Computed values

* BaIr2P4 (I4/mmm, #139): r²SCAN calculated density 8.08 g cm⁻³, formation energy ΔE_cp relative to the most competing phases 154 meV per atom, cohesive energy 5.06 eV atom⁻¹, Fermi-level density of states 0.31 per eV per atom
* O48Sn15TeTi8 (Cmm2, #35): HSE bandgap calculated with spin–orbit coupling (SOC) 2.39 eV
* Mg2NiPt9 (P4/mmm, #123): r²SCAN largest local moment 0.95 Bohr magnetons, magnetization 0.00 T, abs((N_↑ − N_↓)/(N_↑ + N_↓)) at E_F 0.00 %, ferromagnetic stabilization energy relative to the lowest competing magnetic order -47 meV per magnetic atom
* Cs2K2Mg3F10 (I4/mmm), wavelength: 589: HSE06 with independent particles, at long wavelengths static refractive index (HSE06, independent-particle approximation) 1.47, zero-frequency IPA birefringence from the HSE06 band structure 0.002
* Co2O6PtTl (Cmcm, #63): r²SCAN (remark: the magnetic order is undecided) magnetization M 0.00 μB per atom
* Ba2O32Ta15 (R-3, #148): r²SCAN magnetization M 0.00 μB per atom
* BN (R3m, #160), start: r²SCAN: GW (G0W0 from r²SCAN) theoretical bandgap 7.86 eV [measured: BN (phase not stated): band gap 6.4 eV (300 K, indirect)]
* BeNi2V (P63/mmc, #194): GGA-PBEsol calculated density 6.83 g cm⁻³, formation energy ΔE_cp relative to the most competing phases 167 meV per atom, Fermi-level density of states 0.90 per eV per atom